Computed values

## Sc2In4O9 (P-3c1), (01-11) surface
r²SCAN results
E_surf: 1.54 J/m2

## trigonal V2Mn3Ga (P-3m1)
r²SCAN results
V/N: 13.6 Å3/atom

## orthorhombic YGe2(151) (Cmmm)
RPBE results
non-dissociative N2 adsorption energy with the RPBE functional: -0.22 eV

## Zr5C3As2 (R-3m), (01-12) surface
r²SCAN results
E_surf: 1.50 J/m2

## monoclinic LiGe2As3 (Cc)
r2SCAN+rVV10 results
E_form: -0.20 eV per atom

## orthorhombic K2ZrO3 (Pnma), neutral V_O defect
r²SCAN results
change in net magnetic moment per vacancy: 0.00 μB

## orthorhombic Tl2SnO3 (Pnma)
HSE results
computed smallest valence-to-conduction band separation at the same k-point: 1.97 eV
computed SOC-corrected band gap: 1.75 eV
density: 8.85 g/cm^3
energy relative to the most stable decomposition products: -26 meV per atom

## Ba2SrIn2O6 (I4/mmm)
G0W0 with spin-orbit coupling results
computed energy gap: 2.61 eV